First-principles data

| crystal | system | functional | remark | result |
|---|---|---|---|---|
| fluorinated anatase TiO2(001), with 4.7 terminal F per nm² | recoil ejection of O from the surface, outward normal impulse on the oxygen atom, bound to the surface via 3 titanium neighbors and recessed 1.90 Å from the highest atom, 1.28 nm² simulation cell at 0 K | DFT (r2SCAN) | not checked against measurements | vertical dissociation energy for removing a neutral oxygen atom at fixed geometry 8.62 eV |
| initially bare Al(111), then modified (added Cl: 7.3 per nm²) | recoil ejection of Cl from the surface, kick along the outward normal to the Cl atom, which has 1 Cl-Al bond to the surface and is outermost, 0.83 nm² cell at 0 K | RPBE on r2SCAN geometries | the same calculation in r2SCAN missed its lab check on differences between elements' cohesive energies; may be of another electronic state than r2SCAN's | vertical dissociation energy for removing a neutral chlorine atom at fixed geometry 4.91 eV |
| initially bare diamond(100), with symmetric dimers (2×1), then modified (added F: 2.0 per nm²) | recoil ejection of F from the surface, fluorine at the very top of the slab, attached through 1 F–C bond, recoiling perpendicularly outward, 0 K, 1.01 nm² cell | RPBE on r2SCAN geometries | the same calculation in r2SCAN missed its lab check on differences between elements' cohesive energies | vertical dissociation energy for removing a neutral fluorine atom at fixed geometry 4.91 eV |
| initially bare TiN(100) surface with N replaced by 2 O (5.6 per nm²) | recoil ejection of TiO from the surface, outward-normal kick to the whole TiO group incl. shared ligands, 3 Ti-N, 2 Ti-O and 1 O-Ti bonds to the surface, Ti 1.77 Å below the highest atom, 0.71 nm² cell, 0 K | PBEsol on r2SCAN geometries | not checked against measurements | energy cost of removing a neutral TiO group with both fragment and surface held rigid 9.69 eV |
| Si(110):H (one H per top Si atom) plus 3.2 nm⁻² of extra H | recoil ejection of SiH3 from the surface, entire SiH3 fragment knocked perpendicularly away from the surface, initially held by 1 Si–Si bond with its Si atom 0.91 Å lower than the highest atom, lateral cell area 1.25 nm², 0 K | r2SCAN+rVV10 on r2SCAN geometries | the same calculation in r2SCAN missed its lab check on differences between elements' cohesive energies | energy cost of removing a neutral SiH3 group with both fragment and surface held rigid 3.04 eV |
| amorphous HfO2 with 6.7 OH per nm², then modified (added HCl: 5.0 per nm²) | recoil ejection of HfCl2 from the surface, collective outward-normal kick to HfCl2, 4 Hf-O and 1 Hf-Cl surface bonds, Hf 1.85 Å below the highest atom, 1.19 nm² cell, 0 K | PBEsol on r2SCAN geometries | not checked against measurements; a learned potential made the glass | energy cost of removing a neutral HfCl2 group with both fragment and surface held rigid 15.82 eV |
| bare p(2×2) buckled-dimer (100) surface of germanium modified by adding 1.6 HF per square nanometer | recoil ejection of F from the surface, fluorine at the very top of the slab, attached through 1 F–Ge bond, recoiling perpendicularly outward, 0 K, 1.28 nm² cell | DFT (r2SCAN) | this method missed its lab check on differences between elements' cohesive energies | vertical dissociation energy for removing a neutral fluorine atom at fixed geometry 4.86 eV |
| AlN(0001) surface with NH2 on 75 % of the outermost Al atoms and NH3 on the remaining 25 % | recoil ejection of H from the surface, hydrogen at the very top of the slab, attached through 1 H–N bond, recoiling perpendicularly outward, 0 K, 1.00 nm² cell | r2SCAN+rVV10 on r2SCAN geometries | not checked against measurements | vertical dissociation energy for removing a neutral hydrogen atom at fixed geometry 4.99 eV |